Computed values

Pb2Sn2S3Te (Pmmm) was studied in PET-OMat-S (machine-learned potential) (remark: without LO-TO splitting), where its maximum zone-center phonon frequency (no LO-TO splitting) equals 188 cm⁻¹. HfZrGe2O8 (No. 21) was studied in SevenNet-0+D3(BJ) (machine-learned potential) (remark: without LO-TO splitting), where its maximum zone-center phonon frequency (no LO-TO splitting) equals 855 cm⁻¹. Li2TaNbO6 (No. 25) was studied in MACE-MPA-0+D3(BJ) (machine-learned potential) (remark: without LO-TO splitting), where its maximum zone-center phonon frequency (no LO-TO splitting) equals 863 cm⁻¹. Within MACE-MPA-0 (machine-learned potential), ScSi2NbO8 (No. 119) (remark: without LO-TO splitting) is found to have a maximum zone-center phonon frequency (no LO-TO splitting) of 977 cm⁻¹. ordered HgSe0.5Te0.5 (No. 160) (1.5 GPa) was studied in Stillinger-Weber (force field) (remark: without LO-TO splitting), where its maximum zone-center phonon frequency (no LO-TO splitting) equals 213 cm⁻¹. NaLiClBr (No. 160) (1 GPa) was studied in DFT-PBE (remark: without LO-TO splitting), where its maximum zone-center phonon frequency (no LO-TO splitting) equals 299 cm⁻¹. KNbO3 (potassium niobium oxide) (No. 221) (+0.75% biaxial strain parallel to (001)) was studied in DFT-PBEsol (remark: without LO-TO splitting), where its maximum zone-center phonon frequency (no LO-TO splitting) equals 487 cm⁻¹. Measurements on unstrained KNbO3 (cubic, Pm-3m) find a highest zone-centre phonon of 815 cm⁻¹ (1180 K, LO3 mode, IR reflectance). Within DFT-PBE, ordered Ge0.125Si0.875 (No. 215) (+1% axial strain in the [111] direction) (remark: without LO-TO splitting) is found to have a maximum zone-center phonon frequency (no LO-TO splitting) of 489 cm⁻¹.